Computed values

Fm-3m CaSe(100) on C2/m Ga2O3(100) by r2SCAN+rVV10 -> work of separation 0.443 J/m², shortest distance across 2.74 Å, interface dipole 0.113 eV
Nb₃Au(100) (Pm3̄n) on top of FePt(001) (P4/mmm) by r2SCAN+rVV10 -> work of separation 4.76 J/m², shortest distance across 2.69 Å, contact potential -0.780 eV
MnAl(201) (P4/mmm) on top of Na₂Se(110) (Fm3̄m) by r2SCAN+rVV10 (remark: this method failed a lab check: work of separation) -> work of separation 0.726 J/m²
PtSe₂(0001) (P3̄m1) on top of ScNi₂(111) (Fd3̄m) by r2SCAN+rVV10 -> work of separation 3.29 J/m², shortest distance across 2.23 Å, contact potential 1.16 eV
InP(100) (F4̄3m) on top of Li₃TaO₄(001) (C2/c) by r2SCAN+rVV10 -> work of separation 0.909 J/m², shortest distance across 2.14 Å, interface dipole 0.433 eV
Cu₂GeS₃(010) (Cc) on top of In₄Sn₃O₁₂(001) (P1̄) by r2SCAN+rVV10 -> work of separation 1.12 J/m², shortest distance across 1.77 Å, interface dipole 0.0602 eV
GeSe(100) (Pnma) on top of BeAl₂O₄(100) (Pnma) by r2SCAN+rVV10 -> work of separation 1.10 J/m², shortest distance across 2.06 Å, interface dipole 0.248 eV
R3m InGaZnO4(11-20) on P3121 Te(10-10) by r2SCAN+rVV10 -> work of separation 0.487 J/m², shortest distance across 2.06 Å, interface dipole 0.282 eV
ZnSe(111)A (F4̄3m) on top of RbHoO₂(101̄4) (R3̄m), coincidence cell 2 by r2SCAN+rVV10 -> work of separation 0.841 J/m², shortest distance across 1.99 Å, interface dipole 2.72 eV
MoSi₂(101) (I4/mmm) on top of BaBiO₃(010) (C2/m) by r2SCAN+rVV10 (remark: this method failed a lab check: work of separation) -> work of separation 2.48 J/m²
Pnma SrRuO3(010) on P4/nmm NdOBr(001) by r2SCAN+rVV10 (remark: this method failed a lab check: work of separation) -> work of separation 0.676 J/m²
Li(110) (Im3̄m) on top of Nb₅Si₃(110) (I4/mcm), coincidence cell 4 by r2SCAN+rVV10 -> work of separation 2.37 J/m², shortest distance across 2.52 Å, contact potential -1.63 eV
Y₂SiO₅(111̄) (C2/c) on top of Ca₂Ge(001) (Pnma) by r2SCAN+rVV10 -> work of separation 1.25 J/m², shortest distance across 2.20 Å, interface dipole -1.34 eV
Pt(111) (Fm3̄m) on top of BaAg₂(121) (Imma), coincidence cell 3 by r2SCAN+rVV10 -> work of separation 2.68 J/m², shortest distance across 2.62 Å, contact potential 3.25 eV
MgTa₂O₆(100) (P4₂/mnm) on top of TiO₂(100) (P4₂/mnm) by r2SCAN+rVV10 -> work of separation 2.75 J/m², shortest distance across 1.91 Å, interface dipole 0.403 eV
ZrPtGe(001) (Pnma) on top of YNbO₄(221̄) (C2/c) by r2SCAN+rVV10 (remark: this method failed a lab check: work of separation) -> work of separation 1.73 J/m²
In(110) (I4/mmm) on top of TiTc(110) (Pm3̄m), coincidence cell 3 by r2SCAN+rVV10 -> work of separation 2.72 J/m², shortest distance across 2.73 Å, contact potential -0.469 eV
Bi₂O₃(010) (P2₁/c) on top of BeSe(110) (F4̄3m), coincidence cell 2 by r2SCAN+rVV10 -> work of separation 0.796 J/m², shortest distance across 1.49 Å, interface dipole -1.65 eV
F-43m YNiSb(110) on F-43m AgI(110) by r2SCAN+rVV10 -> work of separation 1.48 J/m², shortest distance across 2.70 Å, interface dipole -0.881 eV
P4/nmm SrHBr(001) on Pm-3m BaZrO3(100) by r2SCAN+rVV10 -> work of separation 0.522 J/m², shortest distance across 2.98 Å, interface dipole -0.435 eV
MgF₂(101) (P4₂/mnm) on top of CdBr₂(0001) (P6₃mc) [4H polytype] by r2SCAN+rVV10 -> work of separation 0.201 J/m², shortest distance across 3.02 Å, interface dipole 0.370 eV
Fm-3m SrO(100) on P-3m1 Cs2PtC2(10-10) by r2SCAN+rVV10 -> work of separation 0.234 J/m², shortest distance across 3.24 Å, interface dipole 0.668 eV
TiAl₃(001) (I4/mmm) on top of GaAs(110) (F4̄3m) by r2SCAN+rVV10 (remark: this method failed a lab check: work of separation) -> work of separation 2.04 J/m²
Rb₂P₃(111) (Fmmm) on top of RuSe₂(100) (Pa3̄) by r2SCAN+rVV10 -> work of separation 0.510 J/m², shortest distance across 2.63 Å, interface dipole -1.97 eV
Si₂CN₄(100) (Aea2) on top of GeO₂(101̄1) (P3₁21) by r2SCAN+rVV10 -> work of separation 2.33 J/m², shortest distance across 1.60 Å, interface dipole 0.286 eV
R-3c Zr3O(0001) on Pmc21 AlGaN2(100) [wurtzite (11-20)] by r2SCAN+rVV10 (remark: this method failed a lab check: work of separation) -> work of separation 3.55 J/m²
NiAl(110) on Ti-ended Ti3AlC2(0001) (312 MAX structure) by r2SCAN+rVV10 -> work of separation 4.10 J/m², work of adhesion (at most twice the metal's surface energy) 4.00 J/m², contact angle 0 degrees, spacing 2.31 Å
Al(111) (Fm3̄m) on top of BaCu₂S₂(001) (Pnma), coincidence cell 2 by r2SCAN+rVV10 (remark: this method failed a lab check: work of separation) -> work of separation 1.63 J/m²
Cmcm Y3Ge4(001) on I4/mmm TiH2(101) by r2SCAN+rVV10 -> work of separation 1.81 J/m², shortest distance across 2.23 Å, contact potential -0.151 eV
ZrS₃(001) (P2₁/m) on top of CuAlS₂(110) (I4̄2d) by r2SCAN+rVV10 -> work of separation 0.339 J/m², shortest distance across 2.34 Å, interface dipole -0.860 eV
P-6m2 TaN(11-20) on Pm-3m TbZn(111) by r2SCAN+rVV10 -> work of separation 3.63 J/m², shortest distance across 2.30 Å, contact potential 2.03 eV
ScPt₃(110) (Pm3̄m) on top of ZnSnAs₂(110) (I4̄2d) by r2SCAN+rVV10 (remark: this method failed a lab check: work of separation) -> work of separation 3.01 J/m²